First-principles data

As measured, ZnS (P63mc) has a band gap of 3.91 eV (2H, 2 K, gap at Gamma). When wurtzite ZnS (space group P63mc) is calculated with HSE06, the theoretical bandgap energy is 3.35 eV.
We ran r²SCAN on K₃InF₆ (space group Pn3̄, #201) and found that its theoretical bandgap energy is 6.31 eV.
When Al₃O₃(PO₄) (space group C2, #5) is calculated with HSE06, the theoretical bandgap energy is 6.37 eV.
We ran r2SCAN+rVV10 on La₃ReO₆Cl₃ (space group P6₃/m, #176) and found that its theoretical bandgap energy is 1.13 eV.
When SrAs₂O₄ (space group P2₁/c, #14) is calculated with HSE06, the theoretical bandgap energy is 3.76 eV.
We ran HSE06 on TlAgMgCdSe₄ (space group P222₁, #17) and found that its theoretical bandgap energy is 0.85 eV.
When Cu₂BeSiTeSe₃ (space group Pc, #7) is calculated with HSEsol, the theoretical bandgap energy is 2.18 eV.
When Ir₅Ge (space group C2/m, #12) is calculated with r²SCAN, the theoretical bandgap energy is 0.00 eV.
We ran HSE06 on Lu₁₅IrO₂₄ (space group C2, #5) and found that its theoretical bandgap energy is 3.38 eV.
When Sr₄NiWO₈ (space group Cmmm, #65) is calculated with r²SCAN, the theoretical bandgap energy is 1.89 eV.
We ran r2SCAN+rVV10 on MgBe3(CO3)4 (space group C2) and found that its theoretical bandgap energy is 6.61 eV.
We ran r²SCAN on KNaSr2Ti2Ta2N8 (space group P4/nmm) and found that its theoretical bandgap energy is 0.61 eV.